According to hybrid DFT (HSE06), Sb on Si's site near the interface of SiO2 on the polar faces of 4H-SiC (1.3 Å into the 4H-SiC from interface 2, the C face, (000-1), of 4H-SiC against SiO2, at a site bonded to 4 C) (remark: one site in one model; includes a wider rearrangement of the stack; not converged with the cell's size; this method missed its lab check; includes rebonding) has a configuration coordinate displacement ΔQ for the +1/-1 transition of 11.4 amu^½ Å.
According to DD-r²SCAN, interstitial Zr in monoclinic ZrO2 in P21/c (net spin 0 μB at charge 0 and 1 μB at charge -1, in a metastable form at charge 0) has a configuration coordinate displacement ΔQ for the 0/-1 transition of 7.40 amu^½ Å and a largest single-atom relaxation between charge states 0 and -1 of 0.65 Å.
At the HISS level, Zn incorporated on the Si sublattice in 3C-silicon carbide in F-43m, cubic (net spin 3 μB at charge +1 and 2 μB at charge 0) shows a configuration coordinate displacement ΔQ for the +1/0 transition of 1.22 amu^½ Å and a largest single-atom relaxation between charge states +1 and 0 of 0.12 Å.
At the DD-r²SCAN level, the O–H complex (O_{i}–H_{i}) in monoclinic hafnium oxide in P2_1/c, monoclinic (net spin 1 μB at charge +2 and 0 μB at charge +1, in a metastable form at charge +1) (remark: the pair isn't bound at some charges; one charge is only metastable) shows a configuration coordinate displacement ΔQ for the +2/+1 transition of 6.27 amu^½ Å and a largest single-atom relaxation between charge states +2 and +1 of 0.85 Å.
At the hybrid DFT (HSE06) level, near-interfacial O_i defect in an a-Al2O3/a-InGaZn4O7 stack (0.1 Å into the amorphous Al2O3 from interface 1, bonded to 2 O at charge +2, bonded to 2 Al + 3 Zn at charge -2) (remark: one site in one model; a metastable level; the glass itself may hold the carrier; its depth differs with its charge; this method missed its lab check; includes rebonding) shows a configuration coordinate displacement ΔQ for the +2/+1 transition of 18.0 amu^½ Å.
According to hybrid DFT (HSE06), O interstitial near the m-HfO2(001)/a-SiO2 interface (0.3 Å into the monoclinic HfO2 from interface 2, bonded to 2 Si at charge +2, bonded to 2 Si at charge -2) (remark: one site in one model; the defect moves or rebonds away from this site; this method missed its lab check; includes rebonding) has a configuration coordinate displacement ΔQ for the 0/-2 transition of 9.5 amu^½ Å.
According to HISS, In on Si's site next to Sn on Si's site in diamond cubic Si in Fd-3m (net spin 1 μB at charge 0 and 0 μB at charge -1) (remark: the pair isn't bound at some charges) has a configuration coordinate displacement ΔQ for the 0/-1 transition of 1.60 amu^½ Å and a largest single-atom relaxation between charge states 0 and -1 of 0.08 Å.
At the hybrid DFT (HSE06) level, the H–Hf complex (H_{i}–Hf_{Al}) in alpha-alumina in R-3c, rhombohedral (net spin 0 μB at charge +2 and 1 μB at charge +1, in a metastable form at charge +1) (remark: one charge is never the lowest (negative U); the pair isn't bound at some charges) shows a configuration coordinate displacement ΔQ for the +2/+1 transition of 1.22 amu^½ Å and a largest single-atom relaxation between charge states +2 and +1 of 0.10 Å.
According to HISS, Zn incorporated on the Ti sublattice in rutile titanium dioxide in P4_2/mnm, tetragonal (net spin 0 μB at charge 0 and 1 μB at charge -1, in a metastable form at charge -1) (remark: one charge is never the lowest (negative U); depends on the cell's size) has a configuration coordinate displacement ΔQ for the 0/-1 transition of 1.27 amu^½ Å and a largest single-atom relaxation between charge states 0 and -1 of 0.12 Å.
According to DFT (r2SCAN), an interstitial Ta atom in β-silicon nitride (net spin 2 μB at charge +1 and 1 μB at charge 0) has a configuration coordinate displacement ΔQ for the +1/0 transition of 1.09 amu^½ Å and a largest single-atom relaxation between charge states +1 and 0 of 0.08 Å.
According to DFT (r2SCAN), the H–W complex (H_{i}–W_{Hf}) in ordered Hf0.5Zr0.5O2 in Pc, monoclinic (net spin 2 μB at charge +1 and 1 μB at charge 0, in a metastable form at charge 0) has a configuration coordinate displacement ΔQ for the +1/0 transition of 2.93 amu^½ Å and a largest single-atom relaxation between charge states +1 and 0 of 0.19 Å.
According to HSE06+D3(BJ), interstitial H near the interface of amorphous Al2O3 on SnO(001) (4.9 Å into the amorphous Al2O3 from interface 2, bonded to 1 O at charge +1, bonded to 2 Al at charge -1) (remark: one site in one model; one charge is only metastable; its depth differs with its charge; this method missed its lab check; includes rebonding) has a configuration coordinate displacement ΔQ for the +1/-1 transition of 10.0 amu^½ Å.